rev-vdW-DF2 run on gaseous Pb(C15H27Si)2 (C15H27Si has SMILES Cc1c(C)c([Si](C)(C)C(C)(C)C)[c-](C)c1C), from the crystal with space group P21/c, 2 formula units per primitive cell, an ordered model of a disordered crystal finished: electric dipole moment = 0.15 D, average lead–carbon bond length = 2.772 Å
DD-PBE0 on HSE06 geometries run on 4H-SiC, complex formed by a substitutional scandium impurity at the silicon site and a substitutional beryllium impurity at the silicon site (Sc_Si–Be_Si), 4H polytype, charge -2, spin 1/2, on the hexagonal site of Si and the quasi-cubic site of Si, about Cs symmetry, nucleus: Si with 4 C at 1.86 to 1.89 Å, 4.5 Å from the atom with the most spin, mean of 2 alike (remark: the isotropic part lacks core polarization) finished: Si-29 contact hyperfine constant = -8.11 MHz, anisotropic ²⁹Si hyperfine constant b (A∥ = a + 2b) = -1.75 MHz
DFT-r2SCAN run on amorphous oxide with a metal composition of In:Ga:Zn = 2:3:1, Zn atom (bonded to 3 O; to 4 O without the defect; 1.77 Å from the defect) at an O vacancy (charge 0; the missing O was bonded to 1 In, 1 Ga and 2 Zn; nearest metals Ga at 1.3 Å, Zn at 1.8 Å, Zn at 1.9 Å, In at 2.4 Å and In at 3.3 Å) (remark: not checked against measurements; a learned potential made the glass; with the core hole its sign may differ) finished: ΔEB(Zn 1s, initial state) with respect to the pristine-film Zn average = 0.60 eV, Zn 1s BE shift (initial state only, same atom, defective minus pristine) = 0.74 eV
r2SCAN on HSE06 geometries run on zinc-blende GaP [F-43m], N on P's site next to Si on Ga's site, charge 0, spin 1/2, about Cs symmetry, nucleus: Ga with 4 P at 2.35 to 2.41 Å, 4.07 Å from the atom with the most spin, mean of 2 alike (remark: probably depends on the cell's size; the isotropic part lacks core polarization; in a test radical the isotropic part was over 25% off the all-electron value) finished: Fermi contact term for ⁶⁹Ga = 195 MHz, ⁶⁹Ga anisotropic hyperfine parameter b (A∥ = a + 2b) = 4.90 MHz
HSE06 on r2SCAN geometries run on amorphous In-Zn oxide (In:Zn = 1:2), In atom (bonded to 5 O; 2.65 Å from the defect) at an O vacancy holding two H (charge +2; as one H on metal and a hydroxyl; the missing O was bonded to 2 In and 2 Zn; nearest metals In at 2.1 Å, Zn at 2.1 Å, Zn at 2.4 Å, In at 2.8 Å and Zn at 3.0 Å) (remark: such values missed their lab check, which had only other elements; a learned potential made the glass) finished: ¹¹⁵In quadrupolar coupling constant C_Q = -304 MHz
r2SCAN+rVV10 run on a-SiO₂ with 4.1 surface OH sites per nm², band of the bend of OH bonded to Ru and Si (mixed with the bend of OH bonded to Si; one mode per cell) at the reacting site before the step O-H* + O-Ru(EtCp)* → (O)2Ru* + EtCpH (earlier: Ru(EtCp)(dmpd) binds at O-H and loses dmpd as Hdmpd; dmpd = 2,4-dimethylpentadienyl), simulation cell of 1.5 nm² (remark: not checked against measurements; one small patch, and a learned potential made the glass) finished: surface-normal component of the infrared intensity per cell = 14 km/mol
LAK on r2SCAN geometries run on amorphous In-Ga-Zn oxide (In:Ga:Zn = 4:2:3), O atom (bonded to 3 In and 1 Zn; 3.07 Å from the defect) at an O vacancy holding one H (charge -1; as H on metal; the missing O was bonded to 1 In, 1 Ga and 2 Zn; nearest metals Zn at 1.6 Å, Ga at 1.7 Å, Zn at 2.0 Å, In at 2.6 Å and Zn at 3.2 Å) (remark: such values missed their lab check; a learned potential made the glass; it may ionize in a larger cell; metals trap two of the electrons, and in HSE06 such forms are almost never as stable as charge +1) finished: electric quadrupole coupling constant C_Q of the O-17 nucleus = 2.55 MHz
r2SCAN with HSE06 band edges + a polaron self-interaction correction run on alpha-Ga₂O₃, substitutional calcium impurity at the gallium site (Ca_Ga) (remark: this method missed its lab check on levels) finished: no-phonon line energy for electron trapping by the defect in charge state 0 = 3.39 eV, Franck–Condon shift for electron capture at charge 0 = 1.25 eV, mean phonon energy Eph for capture of an electron by the 0 charge state = 67 meV, Huang–Rhys factor (lower bound) for electron capture in the 0 charge state = 18.6, classical nonradiative multiphonon (NMP) barrier for electron capture in charge state 0 = 0.91 eV, free-to-bound emission linewidth at 300 K (electron capture in charge state 0) = 0.74 eV
LAK ΔSCF on r2SCAN geometries run on amorphous In-Ga-Zn oxide (In:Ga:Zn = 1:4:1), Zn atom (neighbours O at 1.88, 2.03, 2.03 and 2.15 Å; nearest metal Ga at 2.82 Å; 2.36 Å from the defect) at an O vacancy (charge +2; the missing O was bonded to 1 Ga and 2 Zn; nearest metals Ga at 2.2 Å, Zn at 2.4 Å, Zn at 2.6 Å, Ga at 3.2 Å and Ga at 3.5 Å) (remark: not checked against measurements; a learned potential made the glass; includes a lasting rearrangement of the glass; without the cell's charged background, about 0.2 eV higher per unit of positive charge) finished: Zn 2p core-level shift (CLS) from the mean Zn binding energy in the pristine film = 1.04 eV
DFT-r2SCAN run on amorphous In-Ga-O with In:Ga = 1:5, Ga atom (bonded to 4 O; 3.87 Å from the defect) at an O vacancy holding one H (charge -1; as H on metal; the missing O was bonded to 3 Ga; nearest metals Ga at 1.7 Å, Ga at 1.8 Å, Ga at 2.2 Å, In at 3.2 Å and Ga at 3.4 Å) (remark: such values missed their lab check; a learned potential made the glass; metals trap two of the electrons, and in HSE06 such forms are almost never as stable as charge +1) finished: ⁷¹Ga quadrupolar coupling constant C_Q = 20.3 MHz, electric field gradient asymmetry parameter = 0.43
r2SCAN+rVV10//rev-vdW-DF2 run on RuCp2 adsorbed on Ru(0001) precovered with 3.8 CO per nm², A = 1.59 nm² (remark: the same calculation in rev-vdW-DF2 missed its lab check on clean surfaces) finished: adsorption energy, with more negative values meaning stronger binding = -1.79 eV, change in adsorbate binding energy from the clean surface (positive = weakened, negative = strengthened) = -0.35 eV
a mean-field microkinetic model on RPBE//rev-vdW-DF2 (worse than guessing on published processes) run on thermal ALD of NiSi on Ni/Si-terminated NiSi(010) (axes b < a < c) from Ni(acac)2, then SiH3N(CH3)2, doses: 10 Pa for 2 s then 100 Pa for 10 s, with 5 s purges, acac: acetylacetonate (remark: this model missed its lab check; may include a sideways shift of the top layer, which this method favours; the precursor already loosens a ligand as it lands; the model has no sink for the precursor's carbon, so any that stays limits growth; saturation is unsure, as dense layers rebuild the surface; no growth of NiSi, with solid SiO2 favoured; that may be false, as this functional puts deposition too far uphill; not yet steady) finished: net growth per cycle of nickel at a deposition temperature of 100 °C = 0.00 atoms/nm², net growth per cycle of silicon at a deposition temperature of 100 °C = 0.051 atoms/nm², net growth per cycle of nickel at a deposition temperature of 400 °C = 0.00 atoms/nm², net growth per cycle of silicon at a deposition temperature of 400 °C = 0.00 atoms/nm²